Computed values

Calculations on trigonal MgO (P3m1) with r²SCAN yield an energy above hull of 129 meV/atom, a cohesive energy of 5.12 eV/atom and a density of 2.82 g/cm³. When MgO (Fm-3m) is measured, the cohesive energy is 998 kJ/mol (heats of formation) and the density is 3570 kg/m³ (323 to 373 K).